Computed values

KAtBr$_2$ [R$\bar{3}$m, No. 166] was studied in r2SCAN shifted to the HSE06 gap with spin–orbit coupling, where its ordinary refractive index at 589 nm equals 1.62 and its c-axis refractive index at 589 nm equals 2.32.

Within DFT-r2SCAN, iridium zinc gallium germanide (Ir$_4$Zn$_2$GaGe) [P4/mmm, No. 123] is found to have a formation energy from the elements of -0.33 eV/atom.

Within DFT-r2SCAN, K2PtTe2 [Immm] is found to have a band gap E$_g$ neglecting spin-orbit coupling (r2SCAN) of 0.90 eV.

Within DFT-r2SCAN, zirconium tantalum aluminum boride (Zr$_2$TaAlB$_8$) [P6/mmm, No. 191] is found to have a DOS at E$_F$ with SOC of 0.18 per eV per atom and a cohesive energy including spin-orbit coupling of 6.68 eV/atom.

Within DFT-r2SCAN, CrSi2-type niobium digermanide is found to have an ε″ (interband, 0.5 eV) of 34, an ε″ (interband, 0.75 eV) of 22, an ε″ (interband, 1 eV) of 28, an ε″ (interband, 1.25 eV) of 22, an ε″ (interband, 1.5 eV) of 19 and an ε″ (interband, 2 eV) of 36.

Within DFT-r2SCAN, tantalum gallium aluminum boride (Ta$_4$GaAlB$_2$) [P$\bar{6}$m2, No. 187] is found to have a 450 nm reflectance of 42 %, a 550 nm reflectance of 45 %, a 633 nm reflectance of 47 % and a 650 nm reflectance of 47 %.

Within DFT-r2SCAN, Ba2EuUO6 [P21/c] is found to have an average Bader volume of Ba of 24.2 Å^3, an average Bader volume of Eu of 15.8 Å^3, an average Bader volume of U of 14.7 Å^3 and an average Bader volume of O of 15.2 Å^3.

chromium titanium niobium oxide (CrTiNbO$_6$) [P4$_2$nm, No. 102] was studied in r2SCAN+U, where its average on-site plus induced spin moment μ$_s$ per Cr equals 3 Bohr magnetons.

Within DFT-r2SCAN, lithium thallium actinium oxide (LiTl$_4$AcO$_8$) [R3m, No. 160] is found to have a formation energy from the elements of -1.35 eV/atom.

La2Pd2Bi [P4/mbm] was studied in r2SCAN+rVV10, where its incompressibility equals 81 GPa.

GdCd2 [P6/mmm] was studied in DFT-r2SCAN, where its hyperbolic bandwidth equals 0.00 eV and its average imaginary part of the interband relative permittivity (800–2500 nm) equals 28.

Within r2SCAN+U, thallium copper scandium fluoride (TlCuScF$_6$) [C2, No. 5] is found to have a magnitude of m$_s$(Cu) with SOC of 0.81 Bohr magnetons and a net spin magnetisation including spin-orbit coupling of 1.00 μB per formula unit.

Within DFT-HSE06, C$_4$H$_{10}$O$_2$SSn [Pnma, No. 62] is found to have a calculated E$_g$ (direct) of 5.22 eV, a calculated band gap with SOC of 5.22 eV and a calculated smallest direct gap including spin–orbit coupling (SOC) of 5.22 eV.

Within DFT-r2SCAN, calcium platinum zinc germanide (Ca$_2$Pt$_4$Zn$_3$Ge) [P$\bar{4}$m2, No. 115] is found to have an average partial charge on calcium by Bader partitioning of 1.48 e, an average partial charge on platinum by Bader partitioning of -1.11 e, an average partial charge on zinc by Bader partitioning of 0.37 e and an average partial charge on germanium by Bader partitioning of 0.38 e.

Sr$_2$FeSbO$_6$ [P2$_1$/c, No. 14] was studied in DFT-HSE06, where its calculated bandgap energy equals 3.48 eV.

Within r2SCAN+rVV10, Ta2NiSe4S2 [C2/m] is found to have a magnitude of the Ta quadrupole coupling constant of 788 MHz, a highest Ta NQR frequency of 151 MHz, a S-site V$_{zz}$ of 4.90 ×10²¹ V/m², an EFG asymmetry parameter η at the S site of 0.49, a magnitude of the S quadrupole coupling constant of 8.23 MHz and a highest S NQR frequency of 4.28 MHz.

Au$_2$SiTe$_4$ [I$\bar{4}$2m, No. 121] was studied in r2SCAN+rVV10, where its average partial charge on gold by Bader partitioning equals -0.28 e, its average partial charge on silicon by Bader partitioning equals 0.78 e and its average partial charge on tellurium by Bader partitioning equals -0.06 e.

the V-W-Mo compound V$_6$W$_5$Mo [Immm, No. 71] was studied in DFT-r2SCAN, where its bare Drude plasma energy equals 7.33 eV, its lowest bare plasma energy over all polarisations equals 7.14 eV, its lowest plasmon excitation energy equals 11.83 eV, its opaque-surface solar absorptance α$_{sol}$ equals 35 %, its fraction of daylight transmitted by a 10-nm-thick film equals 17 % and its hyperbolic bandwidth equals 0.00 eV.

Within DFT-r2SCAN, InGa9Sn2 [P4/mmm] is found to have a 4p-projected electron count per Ga site in the occupied bands of 1.8, an occupied Ga 4p band center relative to the Fermi level of -4.04 eV, a 5s-projected electron count per Sn site in the occupied bands of 1.5, an occupied Sn 5s band center relative to the Fermi level of -6.50 eV, a 5p-projected electron count per Sn site in the occupied bands of 2.2 and an occupied Sn 5p band center relative to the Fermi level of -3.23 eV.

Mg2Co6C [Fm-3m] was studied in DFT-r2SCAN, where its volume equals 11.3 A^3/atom.

Within DFT-r2SCAN, the Ni-Zn compound NiZn$_2$ [Pnma, No. 62] is found to have a C$_{abs}$/V of a small sphere in water (400–700 nm) of 18 μm²/μm³ and a C$_{abs}$/V of a small sphere in water (700–1350 nm) of 4.0 μm²/μm³.

the Sc-Ta-Mn compound ScTa$_2$Mn$_9$ [R$\bar{3}$m, No. 166] was studied in DFT-r2SCAN, where its Fermi-level density of states equals 0.64 per eV per atom.

Within DFT-r2SCAN, MnRhZn2 [I4/mmm] is found to have a bulk resistivity times mean free path along the axis where the product is largest of 11.7 ×10⁻¹⁶ Ω m² and a current spin polarization of 27 %.

Within DFT-r2SCAN, Fe6Pd5Pt [Immm] is found to have a magnitude of m$_s$(Fe) with SOC of 3.27 Bohr magnetons, a magnitude of m$_s$(Pd) with SOC of 0.37 Bohr magnetons, a magnitude of m$_s$(Pt) with SOC of 0.43 Bohr magnetons and a net spin magnetisation including spin-orbit coupling of 21.00 μB per formula unit.

La$_6$Ge$_2$Te$_3$S [C2/m, No. 12] was studied in r2SCAN+rVV10, where its C$_{abs}$/V of a small sphere in water (400–700 nm) equals 14 μm²/μm³ and its C$_{abs}$/V of a small sphere in water (700–1350 nm) equals 8.2 μm²/μm³.

the Ti-Pd-Pt compound TiPd$_2$Pt [Cmcm, No. 63] was studied in DFT-r2SCAN, where its bare Drude plasma energy equals 2.70 eV, its lowest bare plasma energy over all polarisations equals 2.39 eV, its lowest plasmon excitation energy equals 9.80 eV, its opaque-surface solar absorptance α$_{sol}$ equals 38 %, its fraction of daylight transmitted by a 10-nm-thick film equals 11 % and its hyperbolic bandwidth equals 0.00 eV.

The 99Ru Mössbauer resonance in Nb$_2$Ru$_5$GeB$_2$ [P4/mbm, No. 127] was studied in DFT-r2SCAN, where its average isomer shift relative to Ru metal equals -0.24 mm/s.

Within r2SCAN+rVV10, C$_{20}$H$_{34}$N$_4$O$_{18}$U$_2$ [P$\bar{1}$, No. 2] is found to have an electron DOS effective mass of 24 m₀, a 300 K effective density of conduction-band states N$_C$ of 2.9e+21 cm^-3, an E$_{CB2}$ − E$_{CB1}$ of 0.04 eV, a hole density-of-states effective mass of 13 m₀, an effective density of states in the valence band at room temperature of 1.2e+21 cm^-3 and a splitting of the top two valence bands of 0.07 eV.

Ni$_5$V(PO$_4$)$_6$ [R3, No. 146] was studied in r2SCAN+U, where its calculated bandgap energy equals 0.28 eV.

Within DFT-r2SCAN, the Ti-Co-Ga compound TiCo$_3$Ga$_2$ [P$\bar{3}$m1, No. 164] is found to have a d ln μ/d ln V of the magnetic moment μ of 2.17 and a bulk modulus B of 175 GPa.

Within DFT-r2SCAN, the Y-Pd-Cu-Ga compound YPdCuGa$_2$ [I$\bar{4}$m2, No. 119] is found to have an Y 4d partial density of states at the Fermi level per eV per Y atom of 0.99, a Pd 4d partial density of states at the Fermi level per eV per Pd atom of 0.32, a Cu 3d partial density of states at the Fermi level per eV per Cu atom of 0.17, a Ga 4s partial density of states at the Fermi level per eV per Ga atom of 0.051 and a Ga 4p partial density of states at the Fermi level per eV per Ga atom of 0.52.

Within DFT-r2SCAN, TlSeO4 [R-3] is found to have an average Bader volume of Tl of 22.7 Å^3, an average Bader volume of Se of 8.5 Å^3 and an average Bader volume of O of 16.1 Å^3.